Within r²SCAN, a B substitutional on Zn in Se1 Zn1 (defect charge of +1) is found to have a B self-force constant (same in all directions) of 9.3 eV/Å². Within r²SCAN, substitutional boron on the hafnium site (BHf) in monoclinic hafnium oxide (relaxed off-site B, interstitial–vacancy-like configuration, defect charge -1) is found to have an on-site force constant of B along the softest direction of 16.7 eV/Å², a middle eigenvalue of the on-site force-constant matrix of B of 39.0 eV/Å² and an on-site force constant of B along the stiffest direction of 53.1 eV/Å².